ScAl (Pm-3m), Re migration by the vacancy mechanism, starting from Re on Sc's site and a vacancy of Sc, whose lowest pair has Re moved to Al's site / r2SCAN / net atomic charge of Re from Bader analysis, lowest-energy state: -2.61 e / Re magnetic moment in the lowest-energy configuration: 0 μB / defect relaxation volume in the ground state: -22.2 Å³ / shortest Re–Al interatomic distance in the most stable configuration: 2.73 Å / shortest Re–Sc interatomic distance in the most stable configuration: 2.83 Å
cubic trinickel silicide (Ni₃Si) (Pm3̄m, no. 221), Re incorporated on the Si sublattice / r2SCAN / net Bader charge of rhenium: 0.35 e / μ(Re): 0 μB / V_rel: 4.6 Å³ / shortest rhenium-nickel distance: 2.46 Å